Computed values

In₂O₃ (amorphous), O atom (bonded to 4 In; 3.80 Å from the defect) (the higher in shift of 2 such) at interstitial H (charge -1; as a hydroxyl; nearest metals In at 2.9 Å, In at 2.9 Å, In at 2.9 Å, In at 3.0 Å and In at 3.0 Å) | DFT (r2SCAN) (remark: not checked against measurements; a learned potential made the glass; it may ionize in a larger cell; metals trap two of the electrons, and in HSE06 such forms are almost never as stable as charge +1; includes a lasting rearrangement of the glass; without the cell's charged background, about 0.2 eV higher per unit of positive charge; with the core hole its sign may differ) | initial-state O 1s binding energy relative to the average for oxygen in the defect-free film 0.57 eV | initial-state O 1s core-level binding energy shift relative to the same atom in the defect-free structure 0.20 eV